binary-encounter-Bethe (BEB) theory on Hartree-Fock orbitals with an ωB97M-V threshold gives gaseous MgCl(NMe2) (name: chloro(dimethylamido)magnesium) (remark: this method missed its lab check) a maximum total ionisation cross section by electron impact of 13.9 Å².

r2SCAN+rVV10 predicts that a top Pd atom (originally bonded to 4 Cl) carrying 2 OCH3 (the surface has 2 Cl fewer) on α-PdCl2(110) (1.55 nm² cell) has a Bader charge on Pd of 0.81 e, a total ligand charge by Bader partitioning of -0.76 e, an outward displacement of the Pd atom of 0.01 Å, a minimum Pd-surface bond length of 2.34 Å and a Nb(Pd–surface), remaining of 2.

RPBE//rev-vdW-DF2 predicts that the elementary step CH3CH2I* → CH3CHI* + H* over Mo(110) in the presence of 1.7 adsorbed PhEt molecules per nm² (1.75 nm² cell, PhEt: ethylbenzene) (remark: the barrier may be far too high, as the path may not begin at the reactant's lowest pose; the layer rearranges into a higher form than its reference, and a lower one may exist; the search may have missed a lower arrangement of the layer; the path may rise further; any barrier to entering the layer is left out; only an estimate, as no saddle converged; further bonds break past the saddle; the top lies below the separated reactants or products) has a transition-state level on the energy profile, with the gas-phase reactant as zero of 0.66 eV.

DD-r2SCAN gives a zinc-on-gallium substitution adjacent to a fluorine interstitial in GaN (most stable geometry for each charge state) (remark: not checked against measurements) a relaxation volume in charge state -1 with the Fermi level at the valence band maximum of 11.5 Å³, a trace of the relaxation volume tensor for q = -1, EF at the CBM of 5.5 Å³, a formation energy shift per percent of tensile biaxial (001) strain, q = -1, at EF = EV of -145 meV/%, a lowest slope of formation energy vs. tensile strain among defect orientations, uniaxial stress along [100], charge -1, Fermi level at the valence band maximum of -54 meV/% and a max. dE_f/dε over orientations (uniaxial stress ∥ [100], tensile ε > 0, q = -1, EF = E_VBM) of -46 meV/%.

r2SCAN+rVV10 predicts that Zn_5 cluster on bare TaN(100) with a distorted cubic structure of the substrate (putative global minimum, unreacted with the surface) (remark: this method missed its lab check; a larger cell may hold a lower, longer shape; the slab's magnetism may be an artefact; a soft, vacancy-free slab, unlike the real crystal) has an island binding energy per atom with respect to well-separated adatoms (> 0 if bound) of 0.42 eV, a single-atom removal energy, referenced to an isolated adatom on the surface of 0.90 eV, an energy per atom relative to the bulk metal of 0.46 eV, an E_bind per atom, free-atom reference (positive = stable) of 1.23 eV and an energy to split into supported clusters of 3 and 2 atoms of 0.93 eV.

r2SCAN+rVV10 gives free-standing wz-ZnO(10-10) (bulk space group P6_3mc, thickness of 6 cation layers) ((2×1) surface supercell, unpassivated, 1 Ga_Zn + 1 N_O per 34 Å², dopants in the top cation layer) (remark: this method missed its lab check) a segregation energy of Ga from the film's middle, negative if favorable of -0.735 eV per Ga.

r2SCAN gives a Zn atom (neighbours O at 1.85, 1.86 and 1.94 Å; H at 1.75 Å; nearest metal In at 3.08 Å; 1.75 Å from the defect) at interstitial H (charge 0; as H on metal; nearest metals Zn at 1.8 Å, In at 2.2 Å, In at 2.8 Å, In at 3.0 Å and Zn at 3.1 Å) in amorphous indium-zinc oxide (5:1 In:Zn) (remark: a learned potential made the glass; the structure isn't a minimum in HSE06; this form is never the stable one in HSE06) a s-channel spin population in the atom's projector augmented-wave sphere of -0.013 electrons, an atomic p spin population (PAW sphere) of 0.007 electrons and a d-orbital spin population in the atom's PAW sphere of 0.077 electrons.

r2SCAN+rVV10 predicts that perovskite BaZrO3 with 1 Ga for Zr and 1 interstitial H in 8 formula units (lowest arrangement found, stress-free, space group Pm, pseudocubic axes a ≤ b ≤ c) (remark: not checked against measurements; its symmetry isn't settled) has a unit-cell edge length a of 4.164 Å, a length of lattice vector b of 4.179 Å, a cell length c of 4.192 Å, a volume per formula unit of 72.95 Å³, an avg. ∠M–X–M (X = anion linking MX₆ octahedra) of 175.9 degrees and a largest deviation of α, β or γ from 90° of 0.5 degrees.

r2SCAN+rVV10//rev-vdW-DF2 predicts that atomically adsorbed nitrogen on Cl-covered NbSi2(10-12) (Si-terminated, initial Cl coverage 3.9 per nm²) (cell cross-section 1.53 nm^2) (remark: the same calculation in rev-vdW-DF2 missed its lab check on clean surfaces) has an energy of formation from NH3(g) and H2(g) of -0.49 eV.

r2SCAN + transition-state theory predicts that a-Sn-Zn-O (Sn:Zn = 1:1) containing an H_i defect (155-atom model no. 6) (remark: a learned potential made the glass; not checked against measurements) has a DH/DD at 100 °C of 1.0, a DH/DD at 200 °C of 1.1, a DH/DD at 300 °C of 1.1 and a DH/DD at 400 °C of 1.2.

rev-vdW-DF2 gives CH3C(C)NCCH2 adsorbed on the Al/Cu-terminated (001) surface of η2-CuAl, indexed with b < c < a a Bader charge on the adsorbate (net) of -2.96 e, a ΔΦ_ads at an area of 1.23 nm² per adsorbate of -0.21 eV and a highest unscaled harmonic adsorbate frequency ω_max of 3049 cm^-1.

LAK on r2SCAN geometries predicts that a Zn atom (bonded to 4 O; 2.40 Å from the defect) at interstitial H (charge -1; as a hydroxyl; nearest metals Zn at 2.4 Å, Ga at 2.5 Å, Ga at 2.6 Å, Zn at 2.6 Å and Ga at 2.9 Å) in amorphous Ga-Zn oxide (Ga:Zn = 1:1) (remark: such values missed their lab check; a learned potential made the glass; metals trap two of the electrons; the sign means little, as η is near 1) has a ⁶⁷Zn quadrupole coupling C_Q (eQV_zz/h) of 16.3 MHz.

HISS gives a lithium-on-gallium substitution adjacent to a hydrogen interstitial in beta-Ga2O3 (gallium site having 4 oxygen neighbours, mean distance 1.84 Å, excess of spin-up over spin-down worth 1 μB at charge 0 and 0 μB at charge -1) (remark: such values missed their lab check) a relaxation energy in charge state 0, from the equilibrium geometry of charge state -1 of 1.37 eV, a Huang–Rhys factor for lattice relaxation after the charge-state change -1 → 0, evaluated in charge state 0 of 32, a ħΩ (charge 0, 0/-1 configuration coordinate) of 38 meV, a relaxation energy in charge state -1, from the equilibrium geometry of charge state 0 of 1.51 eV, a Huang–Rhys factor for lattice relaxation after the charge-state change 0 → -1, evaluated in charge state -1 of 31 and a ħΩ (charge -1, 0/-1 configuration coordinate) of 44 meV.

optB88-vdW//rev-vdW-DF2 gives Al(CH3)2Cl2(ads) on NiAl(100) with Al termination (remark: the same calculation in rev-vdW-DF2 missed its lab check; some starts fell apart, so it may be short-lived) a ΔE_form (ref. Al(s), CH4(g), HCl(g), H2(g)) of -3.74 eV.

r2SCAN on r2SCAN+rVV10 geometries gives a surface O atom (bonded to 2 Hf, and to Si of the adsorbate; level with the adsorbate-free surface's top heavy atom) beside intact adsorbed SiH4 on bare monoclinic HfO2(001) (coverage 0.95 per nm²) (remark: the surface is metastable, as it has a lower form; at best metastable, as a reacted form is lower; a bond of the surface opens) a Q_Bader of O (ground state) of -1.48 e and a Bader charge on O in the core-hole state, including the charge of the hole of -0.88 e.

r2SCAN+rVV10 on rev-vdW-DF2 geometries gives an ordered monolayer of the sulfonic acid C18H38O3S (R-SO3H → RSO3* + H*, R = octadecyl, H* on a surface anion) on bare rutile SnO2(110) (remark: not checked against measurements; sensitive to the slab's thickness; a small difference, which magnifies errors; at one density or more, not every molecule is bonded to the surface) an incremental reaction energy per added molecule (3.11 → 4.66 nm⁻², negative if exothermic) of -2.7 eV.

HSE06-D3(BJ)//r2SCAN+rVV10 gives the reaction O-WF5* + HCOOH → O-WF4(O2CH)* + HF (co-reactant's ligand exchange; following O-H* + WF6 → O-WF5* + HF; the grafted W is bonded to one O of the surface) on low-cristobalite SiO2(101) carrying 4.9 single (Q³) SiOH groups per 100 Å² (slab area 1.63 nm² per cell) a theoretical thin-slab band gap including surface states before the reaction of 4.51 eV, a slab HOMO energy vs. vacuum before reaction of -9.41 eV, a slab LUMO energy relative to vacuum before the reaction step of -4.90 eV, a theoretical transition-state bandgap of the thin slab with surface states included of 4.34 eV, a theoretical electronic gap of the thin slab model with its surface states following the reaction and release of any volatile product of 4.30 eV and a top of the slab's occupied states referenced to vacuum after the step once any gaseous product has left of -9.19 eV.

r2SCAN gives a Ga atom (bonded to 4 O at 1.79 to 1.91 Å) in amorphous indium-gallium oxide (1:5 In:Ga) (quenched sample no. 8, free of defects) (remark: such values missed their lab check; a learned potential made the glass) a ⁷¹Ga QCC (C_Q) of -20.6 MHz and an electric field gradient asymmetry parameter of 0.48.

DD-r2SCAN predicts that S on Si's site next to Sn on Si's site in diamond cubic Si (space group Fd-3m) (in its lowest form at each charge) has a lowest principal elastic dipole moment at charge +2 and EF = Ev (positive sign: defect expands the lattice) of 6.8 eV, an intermediate principal value of the elastic dipole tensor (positive = expansive) for charge state +2, Fermi level at the VBM of 7.1 eV and a maximum eigenvalue of the elastic dipole tensor Pij for q = +2 and EF = E_VBM (positive = expansive) of 7.1 eV.

PBEsol gives diffusion of P along the Rh(111)–β-Si3N4(0001) coincidence boundary (periodic interface cell with 25:3 surface cells, 30° between the lattices, Si3N4 strain 2% × 2%) (remark: the same calculation in r2SCAN missed its lab check; an idealized interface) an E(substitutional P) − E(most stable P state there) of 0.00 eV, a relative energy of the substitutional P–vacancy pair on Rh sites, referenced to the most stable P state there of 0.73 eV and an energy of the P interstitial/interstitialcy relative to the lowest-energy P configuration there of 1.12 eV.

r2SCAN predicts that a near-interface oxygen vacancy in the Al2O3/In-terminated InAs(001) stack (3.2 Å into the amorphous Al2O3 from interface 2, the lower cation-terminated (001) face of InAs against Al2O3, at a site bonded to 3 Al, Fermi level at the VBM of InAs, against O2 molecules) (remark: one site in one model; a nearby site is lower; a lower state of another sort isn't counted; not checked against measurements) has a ΔEf, charge state 0 of 6.47 eV.

LAK on r2SCAN geometries gives a Ga atom (with a share of the trapped electrons; neighbours O at 1.81, 1.84 and 1.87 Å; nearest metal In at 2.65 Å; 2.96 Å from the defect) at interstitial H (charge -1; as a hydroxyl; nearest metals Zn at 2.5 Å, Zn at 2.7 Å, Zn at 2.8 Å, Zn at 2.8 Å and Ga at 3.0 Å) in amorphous InGaZnO_x (In/Ga/Zn molar ratio 1/1/4) (remark: such values missed their lab check; a learned potential made the glass; metals trap two of the electrons, and in HSE06 such forms are almost never as stable as charge +1) a ⁷¹Ga QCC (C_Q) of 15.6 MHz and an electric field gradient asymmetry parameter of 0.80.

ωB97M-V/SMD//B3LYP-D4 gives the fourth transition state in the aqueous cleavage of the Si-N bond of SiF3-NHSi(NH2)3 (a cluster model of silicon nitride) by HF with H3O⁺ (3 further explicit waters, etchant at 1 mol/L, its parts already together, associative path; at this point: H transfer) a Wiberg bond index of the Si–N bond to the leaving group of 0.39, an IAO charge on the central Si atom of 1.98 e and a partial charge on the leaving nitrogen from intrinsic atomic orbital analysis of -0.96 e.

ωB97M-V//ωB97X-D3(BJ) gives gaseous Ni(SiHCl2)(tmeda)Cl (tmeda: tetramethylethylenediamine) an E(triplet) − E(singlet) of 8.9 kJ mol⁻¹.

r2SCAN gives interstitial gallium diffusion in CoSi2 (space group Fm-3m) a QB(Ga, TS) from Bader charge analysis of -0.22 e, a local magnetic moment on Ga in the transition state of 0 Bohr magnetons, a defect relaxation volume in the saddle-point configuration of 17.9 Å³, a closest Ga-Si contact in the saddle-point configuration of 2.31 Å and a closest Ga-Co contact in the saddle-point configuration of 2.41 Å.

ωB97X-D3(BJ) predicts that the gas-phase metathesis reaction Nb(N(CH3)2)5 + Si2H6 ⟶ NbH(N(CH3)2)4 + CH3N(CH3)SiH2SiH3 has a reacting Nb-N bond length in reactant 1 of 2.03 Å, a Mayer bond order (MBO) of the reactive Nb–N bond in the first reactant of 0.93, a Hirshfeld charge q_Nb in reactant 1 of 0.85 e, a length of the reacting Si–H bond in the second reactant of 1.49 Å, a Si–H Mayer bond order in the second reactant (reacting bond) of 0.95 and a Hirshfeld charge of the reacting Si atom in the second reactant of 0.2 e.

PBEsol on HSE06 geometries predicts that a fluorine-on-oxygen substitution adjacent to a gallium-on-aluminum substitution in alpha-Al2O3 (space group R-3c) (charge 0, spin 1/2, about C1 symmetry, nucleus: Al with 6 O at 1.82 to 1.99 Å, 3.62 Å from the atom with the most spin) (remark: this charge is never the stable one; the isotropic part lacks core polarization) has an isotropic component of the aluminum-27 hyperfine interaction of 16.5 MHz and a ²⁷Al anisotropic hyperfine constant b (A∥ = a + 2b) of 0.76 MHz.

r2SCAN+rVV10 gives the etch step (*C)Si(OH)3 + H2O(g) → *CH + Si(OH)4(g) (H2O breaking the last Si-C back bond; once the site has reacted with 2 H2O) on H-terminated 4H-SiC(0001) (one H per surface Si atom) (supercell cross-section 0.98 nm²) (remark: may include the relief of strain in an etched pit; on the hexagonally stacked one of this polytype's two terraces) a C–H distance of the newly created bond at the product geometry of 1.08 Å.

HSE06 predicts that V_O near the Al2O3/In0.5Ga0.5As(110) interface (0.8 Å into the amorphous Al2O3 from interface 2, the lower (110) face of In0.5Ga0.5As against Al2O3, at a site bonded to 2 Al + 1 Ga, Fermi level at the VBM of In0.5Ga0.5As, against O2 molecules) (remark: one site in one model; includes a wider rearrangement of the stack; not checked against measurements) has a ΔEf, charge state 0 of 5.74 eV and a ΔEf, charge state -1 of 6.41 eV.

r2SCAN-D4//ωB97X-D3(BJ) gives the gas-phase ligand exchange MoCp2Cl2 + AlCl3 → MoCpCl3 + AlCpCl2 (remark: not checked against measurements; spin-contaminated) an enthalpy change at 298 K from the separated reactants to the singlet activated complex of step 2 of 2 of 59.8 kJ mol⁻¹.

HSE06 predicts that a carbon-on-nitrogen substitution adjacent to a magnesium-on-silicon substitution in beta-N4Si3 (most stable geometry for each charge state) (remark: not checked against measurements) has a hydrostatic strain-induced shift in formation energy for charge state q = -1 at ΔV/V = -1.5%, with EF at the valence band maximum of 227 meV, a hydrostatic strain-induced shift in formation energy for charge state q = -1 at ΔV/V = +1.5%, with EF at the valence band maximum of -234 meV, a strain-induced shift in formation energy under -2% in-plane biaxial strain on (001), q = -1, EF = E_VBM of 661 meV, a strain-induced shift in formation energy under +2% in-plane biaxial strain on (001), q = -1, EF = E_VBM of -801 meV, a change in defect formation energy at -1% strain under uniaxial stress along [100] for charge state -1, most favorable orientation, Fermi level at the VBM of 46 meV and a change in defect formation energy at +1% strain under uniaxial stress along [100] for charge state -1, most favorable orientation, Fermi level at the VBM of -152 meV.

rev-vdW-DF2 gives (CH3)2NNH2(ads) on Ir(111) (1.9 CH3C5H4/nm² preadsorbed) (cell cross-section 1.61 nm^2) a d(N_ads–Ir_surf), shortest of 2.19 Å, a d(C–N) in the adsorbate of 1.45 Å and a N–N bond distance in the adsorbate of 1.45 Å.